Relaxed structures from a DFT study of CH3 adsorbed on Co/Si-terminated CoSi(100) precovered with 20.5 Co per nm²

They can include metastable forms and reference structures, such as a clean host or a free molecule. Learned potentials proposed many of the starting structures, and made any amorphous part.

A slab (CCo72H3Si48, net moment 40.4 μB), relaxed in rev-vdW-DF2 with the first 48 atoms held:
124
Lattice="12.4992 0 0 -3.1248 9.3744 0 0 0 25" pbc="T T F"
Co 0 2.219 6
Co 6.25 2.219 6
Co 3.125 5.344 6
Co 9.374 5.344 6
Co 0 8.469 6
Co 6.25 8.469 6
Si 0.983 0 6.055
Si 7.232 0 6.055
Si 4.107 3.125 6.055
Si 10.357 3.125 6.055
Si 0.983 6.25 6.055
Si 7.232 6.25 6.055
Si 4.687 0.58 6.874
Si 10.937 0.58 6.874
Co 2.468 1.562 6.929
Co 8.718 1.562 6.929
Si 1.562 3.704 6.874
Si 7.812 3.704 6.874
Co -0.657 4.687 6.929
Co 5.593 4.687 6.929
Si -1.562 6.829 6.874
Si 4.687 6.829 6.874
Co 2.468 7.812 6.929
Co 8.718 7.812 6.929
Co 4.687 2.468 8.21
Co 10.937 2.468 8.21
Co 1.562 5.593 8.21
Co 7.812 5.593 8.21
Co -1.562 8.718 8.21
Co 4.687 8.718 8.21
Si 0.58 1.562 8.264
Si 6.829 1.562 8.264
Si 3.704 4.687 8.264
Si 9.954 4.687 8.264
Si 0.58 7.812 8.264
Si 6.829 7.812 8.264
Co 5.344 0 9.139
Co 11.594 0 9.139
Si 3.125 0.983 9.084
Si 9.374 0.983 9.084
Co 2.219 3.125 9.139
Co 8.469 3.125 9.139
Si 0 4.107 9.084
Si 6.25 4.107 9.084
Co -0.906 6.25 9.139
Co 5.344 6.25 9.139
Si 3.125 7.232 9.084
Si 9.374 7.232 9.084
Co -0.004 2.213 10.428
Co 6.258 2.215 10.426
Co 3.128 5.34 10.422
Co 9.379 5.337 10.423
Co 0.005 8.466 10.424
Co 6.252 8.467 10.422
Si 7.242 0.002 10.476
Si 4.115 3.123 10.471
Si 10.361 3.119 10.485
Si 7.24 6.245 10.469
Si 0.989 6.251 10.472
Si -2.136 9.373 10.471
Si 4.678 0.574 11.297
Si 10.921 0.578 11.306
Co 2.476 1.557 11.345
Si 1.549 3.698 11.291
Si 7.807 3.692 11.306
Co -0.648 4.682 11.345
Co 5.604 4.68 11.345
Si -1.573 6.821 11.294
Si 4.674 6.824 11.292
Co 2.479 7.81 11.346
Co 8.731 7.804 11.335
Co 8.735 1.557 11.363
Co 4.709 2.464 12.607
Co 10.943 2.472 12.645
Co 1.581 5.589 12.603
Co 7.832 5.584 12.601
Co -1.54 8.712 12.604
Co 4.714 8.712 12.613
Si 0.595 1.508 12.698
Si 6.864 1.513 12.705
Si 3.727 4.637 12.699
Si 9.98 4.635 12.71
Si 0.605 7.765 12.706
Si 6.856 7.759 12.686
Co 5.292 0.012 13.51
Co 2.163 3.128 13.493
Co 8.437 3.133 13.536
Co -0.963 6.256 13.502
Co 5.285 6.252 13.494
Co 8.422 9.358 13.485
Si 3.151 1.027 13.559
Si 9.415 1.039 13.644
Si 0.026 4.14 13.555
Si 6.278 4.146 13.566
Si 3.151 7.277 13.562
Si 9.399 7.264 13.552
Co 0.065 2.21 14.791
Co 6.302 2.21 14.785
Co 3.19 5.357 14.799
Co 9.448 5.351 14.81
Co 6.333 8.442 14.787
Co 0.071 8.493 14.807
Co 4.042 3.063 14.995
Co 0.945 6.202 14.976
Co 7.17 6.184 14.98
Co -2.206 9.301 14.992
Co 4.084 9.3 14.986
Co 10.287 3.047 15.176
Co 2.341 1.612 15.624
Co 5.447 4.748 15.628
Co -0.763 4.78 15.598
Co 8.624 7.815 15.637
Co 2.353 7.888 15.628
Co 10.963 0.73 15.688
Co 4.685 0.789 15.715
Co 8.504 1.66 15.705
Co 1.557 3.902 15.684
Co 7.75 3.952 15.683
Co -1.545 7.037 15.707
Co 4.688 7.031 15.697
C 10.075 1.939 17.114
H 10.771 1.142 17.53
H 9.08 1.718 17.596
H 10.423 2.878 17.571

A slab (CCo72H3Si48, net moment 40.9 μB), relaxed in rev-vdW-DF2 with the first 48 atoms held:
124
Lattice="12.4992 0 0 -3.1248 9.3744 0 0 0 25" pbc="T T F"
Co 0 2.219 6
Co 6.25 2.219 6
Co 3.125 5.344 6
Co 9.374 5.344 6
Co 0 8.469 6
Co 6.25 8.469 6
Si 0.983 0 6.055
Si 7.232 0 6.055
Si 4.107 3.125 6.055
Si 10.357 3.125 6.055
Si 0.983 6.25 6.055
Si 7.232 6.25 6.055
Si 4.687 0.58 6.874
Si 10.937 0.58 6.874
Co 2.468 1.562 6.929
Co 8.718 1.562 6.929
Si 1.562 3.704 6.874
Si 7.812 3.704 6.874
Co -0.657 4.687 6.929
Co 5.593 4.687 6.929
Si -1.562 6.829 6.874
Si 4.687 6.829 6.874
Co 2.468 7.812 6.929
Co 8.718 7.812 6.929
Co 4.687 2.468 8.21
Co 10.937 2.468 8.21
Co 1.562 5.593 8.21
Co 7.812 5.593 8.21
Co -1.562 8.718 8.21
Co 4.687 8.718 8.21
Si 0.58 1.562 8.264
Si 6.829 1.562 8.264
Si 3.704 4.687 8.264
Si 9.954 4.687 8.264
Si 0.58 7.812 8.264
Si 6.829 7.812 8.264
Co 5.344 0 9.139
Co 11.594 0 9.139
Si 3.125 0.983 9.084
Si 9.374 0.983 9.084
Co 2.219 3.125 9.139
Co 8.469 3.125 9.139
Si 0 4.107 9.084
Si 6.25 4.107 9.084
Co -0.906 6.25 9.139
Co 5.344 6.25 9.139
Si 3.125 7.232 9.084
Si 9.374 7.232 9.084
Co 0.002 2.215 10.425
Co 6.253 2.214 10.423
Co 3.127 5.34 10.424
Co 9.379 5.339 10.422
Co 0.006 8.466 10.425
Co 6.252 8.466 10.424
Si 0.99 0 10.473
Si 7.24 0.001 10.477
Si 4.114 3.124 10.473
Si 10.362 3.121 10.475
Si 0.989 6.25 10.476
Si 7.24 6.248 10.47
Si 4.678 0.574 11.299
Si 10.923 0.572 11.302
Co 2.478 1.558 11.348
Si 1.549 3.698 11.296
Si 7.802 3.695 11.297
Co -0.648 4.68 11.349
Co 5.6 4.682 11.344
Si -1.57 6.821 11.296
Si 4.676 6.825 11.296
Co 2.481 7.809 11.349
Co 8.733 7.808 11.339
Co 8.732 1.554 11.354
Co 4.708 2.465 12.61
Co 10.954 2.463 12.613
Co 1.582 5.587 12.611
Co 7.83 5.59 12.599
Co -1.533 8.713 12.604
Co 4.713 8.716 12.615
Si 0.601 1.51 12.708
Si 6.857 1.515 12.707
Si 3.727 4.637 12.706
Si 9.973 4.634 12.707
Si 0.609 7.764 12.71
Si 6.862 7.768 12.693
Co 5.297 0.012 13.514
Co 11.548 0.01 13.5
Co 2.156 3.124 13.504
Co 8.403 3.123 13.498
Co -0.957 6.254 13.505
Co 5.294 6.256 13.497
Si 3.155 1.026 13.566
Si 9.409 1.039 13.627
Si 0.024 4.138 13.567
Si 6.276 4.148 13.561
Si 3.158 7.276 13.565
Si 9.404 7.279 13.553
Co 0.04 2.202 14.822
Co 6.323 2.229 14.815
Co 3.198 5.355 14.809
Co 9.454 5.366 14.806
Co 6.339 8.448 14.781
Co 0.077 8.487 14.812
Co 4.055 3.06 14.993
Co 10.307 3.087 14.967
Co 0.942 6.199 14.994
Co 7.188 6.173 14.989
Co -2.194 9.304 14.997
Co 4.092 9.339 15
Co 2.343 1.617 15.631
Co -0.758 4.749 15.626
Co 5.473 4.744 15.632
Co 2.37 7.888 15.624
Co 8.606 7.861 15.619
Co 4.69 0.79 15.712
Co 8.628 1.648 15.746
Co 1.565 3.901 15.692
Co 7.807 3.915 15.692
Co -1.551 7.03 15.709
Co 4.698 7.033 15.691
Co 10.908 0.739 15.802
C 9.795 1.105 17.45
H 8.759 1.518 17.648
H 9.794 0.107 17.913
H 10.474 1.79 17.982

A slab (CCo72H3Si48, net moment 40.7 μB), relaxed in rev-vdW-DF2 with the first 48 atoms held:
124
Lattice="12.4992 0 0 -3.1248 9.3744 0 0 0 25" pbc="T T F"
Co 0 2.219 6
Co 6.25 2.219 6
Co 3.125 5.344 6
Co 9.374 5.344 6
Co 0 8.469 6
Co 6.25 8.469 6
Si 0.983 0 6.055
Si 7.232 0 6.055
Si 4.107 3.125 6.055
Si 10.357 3.125 6.055
Si 0.983 6.25 6.055
Si 7.232 6.25 6.055
Si 4.687 0.58 6.874
Si 10.937 0.58 6.874
Co 2.468 1.562 6.929
Co 8.718 1.562 6.929
Si 1.562 3.704 6.874
Si 7.812 3.704 6.874
Co -0.657 4.687 6.929
Co 5.593 4.687 6.929
Si -1.562 6.829 6.874
Si 4.687 6.829 6.874
Co 2.468 7.812 6.929
Co 8.718 7.812 6.929
Co 4.687 2.468 8.21
Co 10.937 2.468 8.21
Co 1.562 5.593 8.21
Co 7.812 5.593 8.21
Co -1.562 8.718 8.21
Co 4.687 8.718 8.21
Si 0.58 1.562 8.264
Si 6.829 1.562 8.264
Si 3.704 4.687 8.264
Si 9.954 4.687 8.264
Si 0.58 7.812 8.264
Si 6.829 7.812 8.264
Co 5.344 0 9.139
Co 11.594 0 9.139
Si 3.125 0.983 9.084
Si 9.374 0.983 9.084
Co 2.219 3.125 9.139
Co 8.469 3.125 9.139
Si 0 4.107 9.084
Si 6.25 4.107 9.084
Co -0.906 6.25 9.139
Co 5.344 6.25 9.139
Si 3.125 7.232 9.084
Si 9.374 7.232 9.084
Co 0.004 2.214 10.422
Co 6.25 2.214 10.426
Co 3.131 5.341 10.422
Co 9.376 5.34 10.424
Co 0.002 8.465 10.424
Co 6.256 8.466 10.425
Si 0.991 0.001 10.477
Si 7.24 0 10.473
Si 4.112 3.121 10.477
Si 10.364 3.122 10.473
Si 0.991 6.248 10.469
Si 7.239 6.25 10.476
Si 4.672 0.572 11.306
Si 10.929 0.573 11.3
Co 8.727 1.557 11.348
Si 1.552 3.695 11.294
Si 7.799 3.698 11.296
Co -0.649 4.681 11.342
Co 5.601 4.681 11.348
Si -1.574 6.824 11.295
Si 4.68 6.822 11.297
Co 2.485 7.809 11.341
Co 8.731 7.808 11.349
Co 2.484 1.552 11.351
Co 4.702 2.464 12.616
Co 10.96 2.463 12.608
Co 1.581 5.591 12.598
Co 7.831 5.588 12.611
Co -1.532 8.716 12.615
Co 4.716 8.714 12.607
Si 0.611 1.514 12.709
Si 6.849 1.509 12.707
Si 3.724 4.636 12.708
Si 9.977 4.635 12.703
Si 0.612 7.765 12.687
Si 6.86 7.764 12.71
Co 5.294 0.008 13.511
Co 11.551 0.012 13.516
Co 2.154 3.123 13.482
Co 8.405 3.124 13.502
Co -0.955 6.252 13.495
Co 5.295 6.255 13.508
Si 3.151 1.039 13.64
Si 9.406 1.025 13.564
Si 0.029 4.144 13.558
Si 6.274 4.138 13.564
Si 3.153 7.279 13.556
Si 9.411 7.276 13.564
Co 0.074 2.228 14.82
Co 6.291 2.202 14.816
Co 9.447 5.349 14.804
Co 3.207 5.366 14.81
Co 0.094 8.427 14.781
Co 6.329 8.484 14.811
Co 4.04 3.077 14.974
Co 10.305 3.056 14.99
Co 0.94 6.161 14.988
Co 7.192 6.196 15
Co -2.144 9.35 14.999
Co 4.058 9.295 15.001
Co 8.591 1.615 15.628
Co -0.776 4.737 15.632
Co 5.49 4.735 15.624
Co 2.378 7.823 15.637
Co 8.625 7.89 15.62
Co 10.941 0.787 15.712
Co 1.567 3.89 15.679
Co 7.812 3.897 15.692
Co -1.556 7.029 15.686
Co 4.715 7.02 15.717
Co 4.678 0.725 15.762
Co 2.401 1.624 15.793
C 3.402 1.103 17.454
H 4.412 0.618 17.633
H 2.687 0.397 17.903
H 3.433 2.048 18.016

A slab (CCo72H3Si48, net moment 40.3 μB), relaxed in rev-vdW-DF2 with the first 48 atoms held:
124
Lattice="12.4992 0 0 -3.1248 9.3744 0 0 0 25" pbc="T T F"
Co 0 2.219 6
Co 6.25 2.219 6
Co 3.125 5.344 6
Co 9.374 5.344 6
Co 0 8.469 6
Co 6.25 8.469 6
Si 0.983 0 6.055
Si 7.232 0 6.055
Si 4.107 3.125 6.055
Si 10.357 3.125 6.055
Si 0.983 6.25 6.055
Si 7.232 6.25 6.055
Si 4.687 0.58 6.874
Si 10.937 0.58 6.874
Co 2.468 1.562 6.929
Co 8.718 1.562 6.929
Si 1.562 3.704 6.874
Si 7.812 3.704 6.874
Co -0.657 4.687 6.929
Co 5.593 4.687 6.929
Si -1.562 6.829 6.874
Si 4.687 6.829 6.874
Co 2.468 7.812 6.929
Co 8.718 7.812 6.929
Co 4.687 2.468 8.21
Co 10.937 2.468 8.21
Co 1.562 5.593 8.21
Co 7.812 5.593 8.21
Co -1.562 8.718 8.21
Co 4.687 8.718 8.21
Si 0.58 1.562 8.264
Si 6.829 1.562 8.264
Si 3.704 4.687 8.264
Si 9.954 4.687 8.264
Si 0.58 7.812 8.264
Si 6.829 7.812 8.264
Co 5.344 0 9.139
Co 11.594 0 9.139
Si 3.125 0.983 9.084
Si 9.374 0.983 9.084
Co 2.219 3.125 9.139
Co 8.469 3.125 9.139
Si 0 4.107 9.084
Si 6.25 4.107 9.084
Co -0.906 6.25 9.139
Co 5.344 6.25 9.139
Si 3.125 7.232 9.084
Si 9.374 7.232 9.084
Co 0.004 2.212 10.425
Co 6.253 2.216 10.424
Co 3.128 5.341 10.425
Co 9.379 5.34 10.423
Co 0.004 8.464 10.424
Co 6.254 8.467 10.425
Si 7.239 0.002 10.473
Si 4.113 3.126 10.473
Si 10.365 3.123 10.473
Si 0.989 6.248 10.475
Si 7.24 6.251 10.471
Si -2.136 9.371 10.473
Si 4.677 0.575 11.294
Si 10.93 0.571 11.303
Co 2.478 1.556 11.347
Co 8.73 1.56 11.347
Si 1.551 3.696 11.297
Si 7.8 3.701 11.293
Co -0.644 4.678 11.347
Co 5.601 4.687 11.345
Si -1.575 6.82 11.299
Si 4.676 6.826 11.296
Co 2.479 7.808 11.346
Co 8.73 7.808 11.351
Co 4.708 2.469 12.608
Co 10.962 2.465 12.609
Co 1.584 5.587 12.61
Co 7.836 5.593 12.601
Co -1.541 8.708 12.607
Co 4.703 8.718 12.61
Si 0.602 1.507 12.706
Si 6.852 1.52 12.706
Si 3.729 4.641 12.708
Si 9.98 4.644 12.705
Si 0.606 7.761 12.703
Si 6.855 7.768 12.697
Co 5.291 0.007 13.5
Co 11.532 0.01 13.534
Co 2.162 3.126 13.505
Co 8.407 3.14 13.499
Co -0.956 6.253 13.503
Co 5.295 6.267 13.507
Si 3.159 1.024 13.559
Si 9.401 1.034 13.556
Si 0.029 4.142 13.57
Si 6.278 4.161 13.558
Si 3.151 7.275 13.566
Si 9.392 7.282 13.597
Co 0.059 2.206 14.808
Co 6.321 2.25 14.808
Co 3.202 5.356 14.813
Co 9.456 5.357 14.808
Co 0.09 8.482 14.809
Co 6.3 8.485 14.775
Co 4.064 3.075 14.996
Co 10.31 3.086 14.971
Co 0.932 6.19 14.995
Co 7.218 6.219 14.985
Co -2.15 9.303 14.952
Co 4.05 9.327 15.001
Co 2.362 1.622 15.62
Co 8.603 1.643 15.609
Co -0.76 4.73 15.64
Co 5.496 4.77 15.622
Co 2.359 7.864 15.636
Co 4.705 0.784 15.704
Co 1.567 3.9 15.697
Co 7.826 3.917 15.706
Co -1.539 7.015 15.697
Co 4.688 7.043 15.701
Co 8.603 7.925 15.713
Co 10.889 0.809 15.764
C 8.147 9.124 17.4
H 8.53 8.054 17.543
H 12.003 0.381 17.926
H 7.17 9.134 17.907

A slab (CCo72H3Si48, net moment 40.9 μB), relaxed in rev-vdW-DF2 with the first 48 atoms held:
124
Lattice="12.4992 0 0 -3.1248 9.3744 0 0 0 25" pbc="T T F"
Co 0 2.219 6
Co 6.25 2.219 6
Co 3.125 5.344 6
Co 9.374 5.344 6
Co 0 8.469 6
Co 6.25 8.469 6
Si 0.983 0 6.055
Si 7.232 0 6.055
Si 4.107 3.125 6.055
Si 10.357 3.125 6.055
Si 0.983 6.25 6.055
Si 7.232 6.25 6.055
Si 4.687 0.58 6.874
Si 10.937 0.58 6.874
Co 2.468 1.562 6.929
Co 8.718 1.562 6.929
Si 1.562 3.704 6.874
Si 7.812 3.704 6.874
Co -0.657 4.687 6.929
Co 5.593 4.687 6.929
Si -1.562 6.829 6.874
Si 4.687 6.829 6.874
Co 2.468 7.812 6.929
Co 8.718 7.812 6.929
Co 4.687 2.468 8.21
Co 10.937 2.468 8.21
Co 1.562 5.593 8.21
Co 7.812 5.593 8.21
Co -1.562 8.718 8.21
Co 4.687 8.718 8.21
Si 0.58 1.562 8.264
Si 6.829 1.562 8.264
Si 3.704 4.687 8.264
Si 9.954 4.687 8.264
Si 0.58 7.812 8.264
Si 6.829 7.812 8.264
Co 5.344 0 9.139
Co 11.594 0 9.139
Si 3.125 0.983 9.084
Si 9.374 0.983 9.084
Co 2.219 3.125 9.139
Co 8.469 3.125 9.139
Si 0 4.107 9.084
Si 6.25 4.107 9.084
Co -0.906 6.25 9.139
Co 5.344 6.25 9.139
Si 3.125 7.232 9.084
Si 9.374 7.232 9.084
Co 0.002 2.215 10.425
Co 6.253 2.214 10.423
Co 3.127 5.34 10.424
Co 9.38 5.339 10.422
Co 0.006 8.466 10.425
Co 6.252 8.466 10.424
Si 0.99 0 10.473
Si 7.24 0.001 10.477
Si 4.114 3.124 10.473
Si 10.362 3.121 10.475
Si 0.989 6.25 10.476
Si 7.24 6.248 10.47
Si 4.678 0.574 11.299
Si 10.923 0.572 11.302
Co 2.478 1.558 11.348
Si 1.549 3.698 11.296
Si 7.802 3.695 11.297
Co -0.648 4.68 11.349
Co 5.6 4.682 11.344
Si -1.57 6.821 11.296
Si 4.676 6.825 11.296
Co 2.48 7.809 11.349
Co 8.733 7.808 11.339
Co 8.732 1.554 11.353
Co 4.708 2.465 12.61
Co 10.955 2.463 12.613
Co 1.582 5.587 12.611
Co 7.83 5.59 12.599
Co -1.533 8.713 12.604
Co 4.713 8.716 12.615
Si 0.601 1.51 12.708
Si 6.857 1.515 12.707
Si 3.727 4.637 12.706
Si 9.973 4.634 12.707
Si 0.609 7.764 12.71
Si 6.862 7.768 12.693
Co 5.297 0.012 13.514
Co 11.548 0.011 13.501
Co 2.156 3.124 13.504
Co 8.404 3.123 13.498
Co -0.956 6.254 13.505
Co 5.294 6.255 13.498
Si 3.155 1.026 13.566
Si 9.408 1.039 13.626
Si 0.024 4.138 13.566
Si 6.277 4.148 13.561
Si 3.158 7.276 13.565
Si 9.405 7.279 13.553
Co 0.04 2.202 14.822
Co 6.323 2.229 14.816
Co 3.198 5.355 14.809
Co 9.454 5.366 14.806
Co 6.339 8.45 14.781
Co 0.077 8.486 14.812
Co 4.056 3.06 14.993
Co 10.308 3.088 14.966
Co 0.942 6.199 14.994
Co 7.188 6.173 14.99
Co -2.193 9.305 14.996
Co 4.092 9.339 15
Co 2.343 1.618 15.631
Co -0.758 4.749 15.626
Co 5.473 4.744 15.632
Co 2.37 7.888 15.624
Co 8.606 7.861 15.618
Co 4.69 0.79 15.712
Co 8.631 1.647 15.745
Co 1.565 3.901 15.692
Co 7.807 3.914 15.691
Co -1.552 7.03 15.708
Co 4.698 7.033 15.691
Co 10.911 0.739 15.803
C 9.797 1.107 17.451
H 8.766 1.529 17.647
H 9.789 0.11 17.915
H 10.482 1.787 17.982
